Simulation summary

At the DD-PBE0 on HSE06 geometries level, substitutional Cu (CuGe) in alpha-Ge (at the measured lattice, charge -2, spin 1/2, about Cs symmetry, nucleus: Ge with 4 Ge at 2.45 to 2.46 Å, 2.46 Å from the atom with the most spin, mean of 2 alike) (remark: probably depends on the cell's size; sensitive to the k-mesh; the isotropic part lacks core polarization) shows an a_iso(⁷³Ge) of -5.86 MHz and a ⁷³Ge axial hyperfine parameter b (defined by A∥ = a + 2b) of -1.44 MHz.